Calculated properties

compound & space group & theory & lattice thermal conductivity along the most conductive direction at 300 K (BTE, r2SCAN) [W/m·K] \\
\hline
rhombohedral ordered ZnSe0.8S0.2 & R3m, #160 & DFT (r2SCAN) & 15.57 \\